First-principles data

* hafnium zirconium selenide (HfZrSe4) (space group P-3m1): rev-vdW-DF2 lattice constant a 3.749 Å, lattice constant c 24.63 Å
* HfSeTe (space group P3m1), nanosheet, 1-layer: PBE+D3(BJ) formation energy -1.0 eV per atom